First-principles data

Crystal  Space group  System  Method  Remark  Highest zone-center phonon [cm-1]  experiment
Mo₂SnS₂Se₄  P3m1, #156  -  LDA  without LO-TO splitting  375  -
B3 aluminum phosphide  -  -  r2SCAN  without LO-TO splitting  439  zone-centre TO phonon 54.5 meV (zincblende)
K₂AlO₂F  P-3m1, #164  -  r2SCAN  without LO-TO splitting  678  -
Ca₄N₂HI  R-3m, #166  -  PBEsol  without LO-TO splitting  775  -
CsPbO6I  P312  at 10 GPa  r2SCAN  without LO-TO splitting  720  -
Ga₄NP₂Sb  P3m1, #156  under uniaxial strain of +2% in the [1-100] direction  PBEsol  without LO-TO splitting  588  -
Ta₃Mn  P4/mmm, #123  -  r2SCAN  without LO-TO splitting  213  -
HfW2MoSi4  Pm  -  MACE-MPA-0 (machine-learned potential)  without LO-TO splitting  417  -
HfZrTiO₆  P3m1, #156  -  rVV10  without LO-TO splitting  564  -
Nb₈Ag  I4/mmm, #139  -  PET-OMat-S (machine-learned potential)  without LO-TO splitting  210  -
SiH₃I  Pmn2₁, #31  -  rVV10  without LO-TO splitting  2191  -
lead oxalate  C2/c, #15  constrained to the SnC₂O₄ lattice  rVV10  without LO-TO splitting  1529  -
Ag₂ZnGa₂  P-3m1, #164  -  r2SCAN  without LO-TO splitting  211  -
Ir₂PtNiAl₂  P4mm, #99  constrained to the Co₂PtNiAl₂ lattice  PET-OMat-S (machine-learned potential)  without LO-TO splitting  454  -
Ge5Si2C  P3m1  -  PBEsol  without LO-TO splitting  729  -
GaAl₄N₂P₃  I-4m2, #119  (001) in-plane biaxial strain of -1.6%  PBEsol  without LO-TO splitting  592  -
NbTi₃Sb₂P₂  P3m1, #156  under uniaxial strain of +3% in the [0001] direction  r2SCAN  without LO-TO splitting  411  -
GaAl3Sb3As  Pmm2  +1.5% biaxial strain in the (100) plane  r2SCAN  without LO-TO splitting  339  -
Pt2SSe2Te  P3m1  -  rVV10  without LO-TO splitting  274  -
ordered Mg₀.₄Zn₀.₆S₀.₈Se₀.₂  Imm2, #44  -  PBEsol  without LO-TO splitting  404  -
silver thiophosphate  P-43m, #215  (111) in-plane biaxial strain of +0.5%  PET-MAD-S 1.6 (machine-learned potential)  without LO-TO splitting  471  -
ordered In₀.₇₅Ga₀.₂₅Se₀.₂₅S₀.₇₅  Pm, #6  -  PET-OMat-S (machine-learned potential)  without LO-TO splitting  327  -
Rb₂HfClBr₅  I4mm, #107  -  PET-OMAD-S (machine-learned potential)  without LO-TO splitting  289  -
La₄PtIn₃  Pmm2, #25  constrained to the La₄NiIn₃ lattice  PBEsol  without LO-TO splitting  159  -